First-principles data

formula & space group & functional & result \\
\hline
RbP$_3$O$_8$ & No. 147 & r2SCAN & mean Bader atomic volume of rubidium 27.1 Å3; mean Bader atomic volume of phosphorus 2.7 Å3; mean Bader atomic volume of oxygen 14.5 Å3 \\
ordered Cu$_2$Te$_{2.5}$Se$_{0.5}$ & No. 59 & r2SCAN & mean Bader atomic volume of copper 14.3 Å3; mean Bader atomic volume of tellurium 31.3 Å3; mean Bader atomic volume of selenium 25.9 Å3 \\
CaEuTe$_2$ & No. 166 & r²SCAN+rVV10 & mean Bader atomic volume of calcium 14.9 Å3; mean Bader atomic volume of europium 21.8 Å3; mean Bader atomic volume of tellurium 48.3 Å3 \\
Sc2MgAu4Sn & R-3m & r2SCAN & mean Bader atomic volume of scandium 10.9 Å3; mean Bader atomic volume of magnesium 5.6 Å3; mean Bader atomic volume of gold 25.8 Å3; mean Bader atomic volume of tin 21.1 Å3 \\